Simulation summary

- monoclinic HfO₂, Ir dopant on a Hf site, charge -2, spin 1/2, about C1 symmetry, nucleus: Ir with 4 O at 1.93 to 2.08 Å and 1 Hf at 2.85 Å, part of the defect and with the most spin: PBEsol on HSE06 geometries (remark: this charge is never the stable one) ∫(ρ↑ − ρ↓) dV over the atom's Voronoi cell 0.758 electrons
- Si-I, complex formed by an interstitial Na atom and a Pt substitutional, charge 0, spin 1/2, about C1 symmetry, nucleus: Si with 3 Si at 2.28 to 2.50 Å, 1 Pt at 2.37 Å and 1 Na at 2.56 Å, 2.37 Å from the atom with the most spin: r2SCAN on HSE06 geometries (remark: the ground state is unsure) ∫(ρ↑ − ρ↓) dV over the atom's Voronoi cell 0.053 electrons
- 4H-SiC in P63mc, Be on Si's site next to vanadium (V, which isn't a vacancy) on Si's site, 4H polytype, charge -2, spin 1/2, on the hexagonal site of Si and the quasi-cubic site of Si, about Cs symmetry, nucleus: V with 4 C at 1.85 to 2.09 Å, part of the defect and with the most spin: DD-PBE0 on HSE06 geometries ∫(ρ↑ − ρ↓) dV over the atom's Voronoi cell 1.006 electrons
- HfZrO₄ (hafnium zirconium oxide) in Pc, complex formed by a W dopant on a Hf site and a Si dopant on a Hf site, polar orthorhombic phase, Hf and Zr in alternate (001) planes, charge 0, spin 1, about C1 symmetry, nucleus: Zr with 7 O at 2.06 to 2.26 Å, 3.35 Å from the atom with the most spin: DD-PBE0 on HSE06 geometries ∫(ρ↑ − ρ↓) dV over the atom's Voronoi cell 0.009 electrons